Simulation summary

optB86b-vdW on r2SCAN geometries gives dissolved K in RuSi in Pm-3m (rich limits set by the pure elements or spontaneous vacancies, ignoring other compounds) (remark: the same calculation in r2SCAN missed its lab check; may not be converged with the cell's size; this route is in doubt) an activation energy for Ru-vacancy-mediated diffusion at equilibrium under Ru-rich conditions, referenced to the most stable site of 6.75 eV, an activation energy for Si-vacancy-mediated diffusion at equilibrium under Ru-rich conditions, referenced to the most stable site of 1.85 eV, an activation energy for Ru-vacancy-mediated diffusion at equilibrium under Si-rich conditions, referenced to the most stable site of 4.95 eV and an activation energy for Si-vacancy-mediated diffusion at equilibrium under Si-rich conditions, referenced to the most stable site of 2.45 eV.